Q: What does r2SCAN + T-matrix and Boltzmann transport give for Zn substituting for Si in 3C-CSi (-2 charge state, 1 × 10²⁰ defects per cm³, excluding phonon scattering by free carriers) (remark: this method missed its lab check on dopants that give free carriers; the defect's scattering is probably a little low; may not be converged in the phonon mesh)?
A: The 300 K lattice thermal conductivity with phonon MFPs boundary-limited to 20 nm is 30.0 W m⁻¹ K⁻¹, the 300 K lattice thermal conductivity with phonon MFPs boundary-limited to 100 nm is 66.3 W m⁻¹ K⁻¹ and the 300 K lattice thermal conductivity with phonon MFPs boundary-limited to 1000 nm is 113 W m⁻¹ K⁻¹.